Simulation summary

gallium arsenide (GaAs), selenium–vacancy complex ($\mathrm{Se_{As}}$–$\mathrm{V_{Ga}}$), charge 0, spin 1, about Cs symmetry, nucleus: As with 4 Ga at 2.45 to 2.47 Å, 4.06 Å from the atom with the most spin, mean of 2 alike by r²SCAN on HSE06 geometries (remark: the ground state is unsure; the isotropic part lacks core polarization; in a test radical the isotropic part was over 25% off the all-electron value) → Fermi contact hyperfine constant of ⁷⁵As 9.93 MHz, ⁷⁵As anisotropic HFCC (A∥ − A$_{iso}$)/2 8.64 MHz
SiH$_{4}$* on Co/Si-terminated CoSi(100) precovered with 4.3 PF$_{3}$/nm², 1.17 nm² surface supercell by r²SCAN+rVV10//rev-vdW-DF2 (remark: the same calculation in rev-vdW-DF2 missed its lab check on clean surfaces; it may split as it lands; the slab's lower magnetic state isn't used) → change in E$_{ads}$ with respect to the pristine surface (positive = less strongly bound) 0.10 eV
wurtzite GaN [P63mc], Si on Ga's site next to a vacancy of Ga, net spin 2 μB at charge 0 and 1 μB at charge -1 by HISS (remark: the spin is unsure) → ΔQ (0/-1) 1.78 amu^½ Å, peak atomic displacement for the 0/-1 charge-state pair 0.11 Å
Si$_{3}$N$_{4}$ (amorphous, surface NH$_{2}$: 4.3 nm⁻², surface NH: 4.3 nm⁻²), etch step (*N)3Si(NH2) + HF(g) → (*N)2SiF(NH2) + *NH (HF breaking the Si-N back bond), initial d(Si-N) = 1.73, 1.73, 1.79, 1.79 Å at the reacting Si, 1.79 Å bond broken, cell area 1.16 nm² by r²SCAN+rVV10 (remark: not checked against measurements; one patch of a glass that a learned potential made; one site of one small amorphous model; the surface is metastable, as it has a lower form) → reactant adsorption energy (negative if bound) -1.01 eV
amorphous InGaZnO_x (In/Ga/Zn molar ratio 2/1/1), O atom (neighbours Ga at 1.85 Å (which has 3 O), Zn at 1.93 Å (5 O), In at 2.07 Å (5 O); 2.33 Å from the defect) at an O vacancy (charge 0; the missing O was bonded to 1 In and 2 Ga; nearest metals Ga at 1.1 Å, Ga at 1.7 Å, In at 2.6 Å, In at 3.0 Å and Zn at 3.3 Å) by r²SCAN (remark: such values missed their lab check; a learned potential made the glass; the sign means little, as η is near 1) → ¹⁷O quadrupole coupling constant (C_Q) -2.26 MHz, asymmetry parameter η of the electric field gradient tensor 0.92
supported Nb cluster of 3 atoms on α-SiO$_{2}$(101) (cristobalite) with 4.9 single SiOH/nm², lowest-energy structure found, unreacted with the surface by GGA-PBEsol (remark: the same calculation in r2SCAN+rVV10 missed its lab check; may include a change of the surface itself; rests on an intact structure that is metastable against reacting with the surface) → island binding energy per atom with respect to well-separated adatoms (> 0 if bound) 3.10 eV, single-atom removal energy, referenced to an isolated adatom on the surface 4.41 eV, per-atom energy with the bulk metal as zero 3.56 eV
Ca/Zr co-substituted wurtzite GaN with cation-site fractions of 8.33% Ca and 8.33% Zr, (0001) film, -2% biaxial strain, Ga$_{40}$Ca$_{4}$Zr$_{4}$N$_{48}$ SQS cell, homogeneous polarization switching via the h-BN-like structure by r²SCAN+rVV10 → volume per cation at the transition state 24.11 Å^3, c/a at the transition state 1.698, calculated band gap E$_{g}$ (at the transition state) 1.92 eV
(110) MgF$_{2}$ surface, top Mg atom (originally bonded to 5 F) carrying 1 SCH3 (the surface has 1 F fewer), surface unit cell of 1.58 nm² by r²SCAN+rVV10 → net Bader charge on the Mg atom 1.79 e, total Bader charge of the ligands -0.80 e, displacement of the Mg atom away from the surface 0.10 Å, bond length from the Mg atom to its nearest bonded surface atom 1.99 Å, number of bonds still linking the Mg atom to the surface 5
bare Mo(110), band of the Mo-F stretch of F bonded to Mo and W (one mode per cell) at the reacting site after the step WF5* → WF4* + F* (earlier: WF6 dissociates at its bond to F), 1.1 nm² cell by r²SCAN+rVV10 (remark: other bonds also changed, which the equation doesn't show; the product may have lower forms) → mean bond distance of the stretching bonds 2.152 Å, Cartesian IFC between the bonded atoms in the bond direction 5.2 eV/Å²
the aqueous cleavage of the Si-C bond of Si(OH)3-C2H5 (a cluster model of a low-k film, as made or after a plasma) by HF2⁻, 3 further explicit waters, etchant at 1 mol/L, associative path by ωB97M-V/SMD//B3LYP-D4 (remark: this method missed its lab check) → contribution of the gas-phase electronic energy to Δ‡G at T = 25 °C 45.9 kJ mol⁻¹, continuum solvation contribution to the Gibbs energy of activation at 25 °C 47.6 kJ mol⁻¹, zero-point energy contribution to the Gibbs free energy of activation at 25 °C 7.5 kJ mol⁻¹, thermal enthalpy contribution to the Gibbs free energy of activation at 25 °C -1.1 kJ mol⁻¹, activation entropy term −TΔS‡ at 25 °C 56.1 kJ mol⁻¹
amorphous In-Zn mixed oxide with a molar In-to-Zn ratio of 1:2, Zn atom (bonded to 4 O; 2.81 Å from the defect) at an O vacancy holding one H (charge -1; as H on metal; the missing O was bonded to 3 Zn; nearest metals Zn at 1.7 Å, Zn at 1.7 Å, Zn at 2.8 Å, Zn at 3.1 Å and In at 3.1 Å) by r²SCAN (remark: such values missed their lab check; a learned potential made the glass; it may ionize in a larger cell; metals trap two of the electrons, and in HSE06 such forms are almost never as stable as charge +1; includes a lasting rearrangement of the glass) → ⁶⁷Zn quadrupolar coupling constant C_Q 35.7 MHz, asymmetry parameter η of the electric field gradient tensor 0.67
AlN(10$\bar{1}$0) fully covered with Al-OH and N-H groups (one OH per top Al, one H per top N), surface O atom (bonded to 2 H and Al; donating an H bond to Br, donating an H bond to O; 0.1 Å above the adsorbate-free surface's top heavy atom) beside reacted HBr (split into Br (with no bond to the surface) and H (on O)), adsorbed at a surface density of 1.08 × 10¹⁴ per cm² by r²SCAN+rVV10 (remark: the surface is metastable, as it has a lower form; other products may be lower) → d$_{min}$(O–H) 1.01 Å, distance from O to its farthest bonded H neighbor 1.03 Å, length of the O–Al bond 1.82 Å, H···O hydrogen-bond length (as donor) 1.60 Å, H···Br hydrogen-bond length (as donor) 1.99 Å